Calculated properties

yttrium nickel iridium germanide YNiIrGe2 (space group P4/nmm, No. 129)
functional: r2SCAN
bulk resistivity times mean free path along the axis where the product is largest: 39.7 ×10⁻¹⁶ Ω m²

thallium erbium scandium telluride Tl3Er2ScTe6 (space group C2/m, No. 12)
functional: r²SCAN+rVV10
energy separation between the two highest valence bands: 0.91 eV